Computed values

Task: estimate the AM05 result for InGaSeTe (space group P$\bar{6}$m2, No. 187) (remark: doubtful: it includes the strain energy of another functional's geometry).
Answer: energy of formation -0.39 eV/atom

Task: estimate the PBEsol result for ZrN (space group P6$_3$/mmc, No. 194) (-0.5% uniaxial strain along [0001]).
Answer: mean transverse strain 0.109 %

Q: What does PET-OMat-S (machine-learned potential) give for Mn2Fe2N (space group Cmmm) (remark: without LO-TO splitting)?
A: The top optical phonon is 643 cm-1.

Q: What does PBE give for Sr$_2$HfTiO$_6$ (space group Fm$\bar{3}$m, No. 225)?
A: The mean electron mass is 0.65 m_e.

Q: What does PBE give for RbAuC$_2$N$_2$ (space group R$\bar{3}$, No. 148) (+1.6% biaxial strain in the (0001) plane)?
A: The strain normal to the (0001) plane is -1.143 %.

Task: estimate the PBE+D3(BJ) result for VSn$_2$S$_2$Se$_4$ (space group C2/m, No. 12).
Answer: density of states within about 0.2 eV of the Fermi level 0.574 states/eV per atom, spin polarisation near the Fermi level 57.81 % and largest spin moment on one atom 1.158 μB

Task: estimate the PET-MAD-S 1.6+D3(BJ) (machine-learned potential) result for Ba$_3$CaCl$_8$ (space group Pm$\bar{3}$m, No. 221) (remark: without LO-TO splitting).
Answer: top optical phonon 211 cm-1

Q: What does PBEsol give for NaSbF6 (space group Fm-3m)?
A: The static permittivity is 3.4.

Q: What does BLYP give for SrCaHf$_2$O$_6$ (space group I$\bar{4}$2m, No. 121)?
A: The theoretical band gap is 4.27 eV.

Q: What does PBEsol give for LiC (space group Immm, No. 71) (-1.5% uniaxial strain along [001])?
A: The theoretical band gap is 3.32 eV.

Task: estimate the PET-MAD-S 1.6 (machine-learned potential) result for Pt$_3$Cu$_2$Hg$_3$ (space group P4mm, No. 99).
Answer: energy of formation 0.05 eV/atom

Task: estimate the r2SCAN result for an isolated sheet of Ge$_2$S$_2$TeSe (+0.8% biaxial strain in its plane).
Answer: density of states within about 0.2 eV of the Fermi level 0.277 states/eV per atom

Task: estimate the PET-MAD-S 1.6 (machine-learned potential) result for HfZr$_4$CN$_4$ (space group R3m, No. 160).
Answer: elastic constant C44 168.0 GPa, Poisson's ratio (Hill average) 0.222, longitudinal speed of sound in a polycrystal 6.925 km/s, transverse speed of sound in a polycrystal 4.137 km/s and elastic Debye temperature 591.1 K

Q: What does PBEsol+D3(BJ) give for Ga2AlAs3 (space group Imm2) (+2% biaxial strain in the (001) plane)?
A: The volume is 22.8 Å³/atom.

Task: estimate the PBE+U result for Mn$_2$O$_3$ (space group R$\bar{3}$c, No. 167) (spins ferromagnetic).
Answer: net moment 1.60 μB/atom

Task: estimate the LDA result for Y2ScInN4 (space group C2/m) (+1.2% uniaxial strain along [001]).
Answer: volume 12.8 Å³/atom

Q: What does SevenNet-0 (machine-learned potential) give for V3Fe (space group Fm-3m) (remark: without LO-TO splitting)?
A: The top optical phonon is 183 cm-1.

Q: What does PBEsol give for α-Ge$_3$N$_4$?
A: The mean electron mass is 0.26 m_e.

Q: What does PBE give for murashkoite (FeP) (-2% biaxial strain in the (010) plane) (remark: doubtful)?
A: The density of states within about 0.2 eV of the Fermi level is 0.361 states/eV per atom and the energy relative to the unstrained cell is 12.40 meV/atom.

Task: estimate the r2SCAN result for W$_2$Mo$_2$GeSi$_7$ (space group P4mm, No. 99) (-2.4% biaxial strain in the (001) plane).
Answer: density of states within about 0.4 eV of the Fermi level 0.111 states/eV per atom, energy relative to the unstrained cell 26.05 meV/atom and mean in-plane stress, positive in tension -13.13 GPa

Q: What does SCAN give for IrPt$_3$Si$_4$ (space group Pm, No. 6) (-1.2% biaxial strain in the (010) plane)?
A: The density of states within about 0.2 eV of the Fermi level is 0.212 states/eV per atom.

Task: estimate the PET-OMat-S+D3(BJ) (machine-learned potential) result for WSTe (space group R3m, No. 160) (remark: without LO-TO splitting).
Answer: top optical phonon 398 cm-1

Q: What does PBEsol give for ScPb$_2$SbO$_6$ (space group Fm$\bar{3}$m, No. 225) (+1.5% biaxial strain in the (001) plane)?
A: The volume is 13.5 Å³/atom.

Task: estimate the WC result for Pr3GaC (space group Pm-3m).
Answer: net moment 1.48 μB/atom

Task: estimate the r2SCAN result for InAlO$_3$ (space group R$\bar{3}$c, No. 167).
Answer: theoretical smallest direct gap 2.806 eV

Task: estimate the PBEsol result for an isolated sheet of HfS$_2$ (+1.5% biaxial strain in its plane).
Answer: electron affinity 5.14 eV

Q: What does PBEsol give for Sn5Ge5Si2 (space group Cm)?
A: The volume is 27.1 Å³/atom.

Q: What does PET-MAD-S 1.6 (machine-learned potential) give for Ge$_2$SiC (space group P$\bar{4}$m2, No. 115) (+2% biaxial strain in the (100) plane)?
A: The volume is 16.8 Å³/atom.

Task: estimate the RPBE result for an isolated sheet of PtSSe (remark: doubtful).
Answer: electron affinity 4.91 eV

Q: What does r2SCAN give for V$_{10}$Sn$_3$Si$_3$ (space group P$\bar{6}$2m, No. 189) (on the lattice of V10Ge3Si3)?
A: The density of states within about 0.4 eV of the Fermi level is 0.697 states/eV per atom.

Q: What does r2SCAN+rVV10 give for Ge$_3$Sb$_2$S$_3$Te$_3$ (space group Cm, No. 8) (+1.5% biaxial strain in the (100) plane, other dimensions held)?
A: The theoretical band gap is 0.45 eV.

Task: estimate the PBE result for Co$_2$RuCu (space group P$\bar{6}$m2, No. 187).
Answer: volume 12.0 Å³/atom